Simulation summary

[r2SCAN+rVV10] a-SiO₂ with a surface OH coverage of 4.1 per nm², CF3COOH adsorbed, surface cell area 1.45 nm² (remark: one patch of a glass that a learned potential made; the slab has a lower form): shortest distance from the molecule's H to the surface's O = 1.69 Å, shortest distance from the molecule's O to the surface's H = 1.75 Å, elongation of the molecule's most stretched O-H bond on adsorption = 3 %, net Bader charge of the adsorbed molecule = -0.03 e
[PBEsol on HSE06 geometries] monoclinic HfO2 (P21/c), W on Hf's site, charge -2, spin 1, about C1 symmetry, nucleus: O with 3 Hf at 2.14 to 2.20 Å and 1 W at 2.36 Å, 2.36 Å from the atom with the most spin (remark: this charge is never the stable one): isotropic ¹⁷O hyperfine coupling a = -6.57 MHz, axial ¹⁷O hyperfine coupling b (A∥ = a + 2b) = -1.49 MHz, quadrupole coupling eQVzz/h of ¹⁷O = -0.70 MHz, net spin on the atom (in its Voronoi cell) = 0.060 electrons
[LAK on r2SCAN geometries] amorphous indium gallium zinc oxide with an atomic ratio of In:Ga:Zn = 1:2:1, O atom (bonded to 3 Ga and 1 Zn at 1.87 to 2.15 Å), melt-quench model no. 3, without defects (remark: such values missed their lab check; a learned potential made the glass): quadrupole coupling C_Q of ¹⁷O = 3.36 MHz
[PBEsol] CoSi₂, close-packed step with a triangular microfacet (type B) between (111) terraces, fluorite structure, unreconstructed, terraces terminated by a complete Si-Co-Si trilayer, single-layer step, from vicinal (221) with terrace width 10.8 Å, third most stable edge termination in PBEsol at mid-range chemical potentials, lowest-coordinated atom 4-fold Co, Si deficit of 1 per period relative to bulk plus terraces (remark: such dipoles came out smaller than the few measured ones): step dipole moment per period (positive if it lowers the work function) = 0.467 D
[r2SCAN+rVV10//rev-vdW-DF2] atomic Si adsorbed on Rh(111) (remark: the same calculation in rev-vdW-DF2 missed its lab check; the slab's lower magnetic state isn't used): formation energy (against SiH4(g) and H2(g)) = -1.54 eV
[HSE06-D3(BJ)//r2SCAN+rVV10 with a ωB97M-V cluster correction] Si(100)(2×1)-F, one F atop each dimer atom, etch step (*Si)2(*SiF)Si• + PF5(g) → (*Si)2(*SiF)SiF + PF4(g) (the dangling bond taking F from PF5), 1.18 nm² supercell (remark: not checked against measurements): reaction energy (from the separated reactants to the separated products) = -0.09 eV
[HSE06] ordered Ge₀.₂₅Si₀.₇₅ (#115), N interstitial defect (Nᵢ), alloy with ordered site occupancies (remark: a lower state may be missing; this method missed its lab check): transition level above valence band (+1/0) = 0.13 eV, transition level below conduction band (+1/0) = 0.79 eV, transition level above valence band (0/-1) = 0.77 eV, transition level below conduction band (0/-1) = 0.16 eV
[ωB97M-V//ωB97X-D3(BJ)] gaseous Sn(O)H, name: hydridooxotin: O 2p share of the extra electron's orbital in the relaxed anion = 62 %, H 1s share of the extra electron's orbital in the relaxed anion = 13 %, Sn 5p share of the extra electron's orbital in the relaxed anion = 12 %, Sn 5s share of the extra electron's orbital in the relaxed anion = 9 %, root-mean-square radius of the extra electron's orbital in the relaxed anion = 1.9 Å
[RPBE] Ga dangling bond with two As and one O back-bond near the Al₂O₃/cation-terminated In₀.₅Ga₀.₅As(001) interface, 0.5 Å into the In0.5Ga0.5As from interface 2, the lower cation-terminated (001) face of In0.5Ga0.5As against Al2O3, total charge 0, reaction: Ga-H + HF → Ga-F + H2 (remark: one path at one site in one model; not checked against measurements): energy of the initial state relative to the neutral passivated site alone and HF in the gas = 0.14 eV, energy of the transition state relative to the neutral passivated site alone and HF in the gas = 0.24 eV, energy of the final state relative to the neutral passivated site alone and HF in the gas = -0.47 eV, reaction energy from separated reactants to separated products = -0.91 eV
[dielectric-dependent range-separated hybrid r2SCAN] single Na atom adsorbed on a suspended 2H-MoTe₂ monolayer (remark: a charge is only barely stable): most stable charge with Fermi level in mid gap = 1 e, highest stable charge = 1 e, lowest stable charge = -1 e
[optB88-vdW//rev-vdW-DF2] the reaction cyclo[C(CCH)CHCH(O)CHCH]* + O* → cyclo[C(CC)CHCH(O)CHCH]* + OH* on Ru(10-11) (remark: not checked against measurements): reaction energy (each species adsorbed separately) = 0.51 eV
[r2SCAN] interstitial H at the interfaces of SiO₂ with both polar surfaces of 4H-SiC, 1.0 Å into the 4H-SiC from interface 1, the Si face, (0001), of 4H-SiC against SiO2, bonded to 1 C + 1 Si at charge +1, bonded to 3 Si at charge -1, Fermi level at the VBM of 4H-SiC, against H2 molecules (remark: one site in one model; not checked against measurements): formation energy (charge +1) = 0.73 eV, formation energy (charge 0) = 2.77 eV
[LAK on r2SCAN geometries] InGaZnO₄ (amorphous, low density, 4.75 g/cm³), Ga atom (bonded to 4 O; 2.68 Å from the defect) at an O vacancy (charge 0; the missing O was bonded to 1 In and 2 Ga; nearest metals Ga at 1.5 Å, In at 1.9 Å, Ga at 2.7 Å, Zn at 3.2 Å and Zn at 3.3 Å) (remark: such values missed their lab check; a learned potential made the glass): quadrupole coupling C_Q of ⁷¹Ga = 28.7 MHz
[r2SCAN] (111)-oriented fcc Ag/fcc Cu bimetallic interface, bottom-to-top order, 3:4 surface-cell match, maximum strain 0.3%, 30° twist between close-packed rows of successive crystals (remark: this method missed its lab check; an idealized interface): work of adhesion (between the lower Ag and the upper Cu) = 2.04 J/m²
[PBEsol] Ti at the Rh/TiN coincidence phase boundary with (111) planes facing each other and N-terminated TiN, area per solute 1.00 nm², supercell with 16:13 surface cells, rotation angle 13.9°, in-plane strains in TiN of -0.4% and -0.4% (remark: not checked against measurements; an idealized interface, with no sites tried inside the TiN): segregation energy from a substitutional site in bulk Rh (negative if bound) (most stable site) = -1.46 eV
[a collision-limit estimate on PBE0-D3(BJ)] gas-phase reaction GaMe(NH2)2 → Ga(NH2)2 + Me (remark: not checked against measurements; a structure keeps a stray imaginary mode): log10 of an upper bound on the high-pressure rate constant in s⁻¹ (200 °C) = -17.9, log10 of an upper bound on the high-pressure rate constant in s⁻¹ (300 °C) = -11.7, log10 of an upper bound on the high-pressure rate constant in s⁻¹ (400 °C) = -7.4